First-principles data

We ran DFT (r2SCAN) on Ca2YF7 [C2/c] and found that its mass density is 3.94 g/cc, its formation energy with respect to competing phases is 57 meV atom⁻¹ and its energy of cohesion is 5.73 eV per atom.
We ran DFT (PBE) on B1 Be4 N1 O4 [Cmc2₁] and found that its mass density is 3.06 g/cc and its energy of cohesion is 6.26 eV per atom.